First-principles data

[PBEsol] monoclinic Au5Ta (1 0 0) (C2/m), 11.9-Å-thick slab: average DOS within approximately ±0.2 eV of the Fermi level = 0.460 states/eV per atom
[r2SCAN] hexagonal BiInNi3 (11-20) (P-6m2), 8.5-Å-thick slab: average DOS within approximately ±0.2 eV of the Fermi level = 0.651 states/eV per atom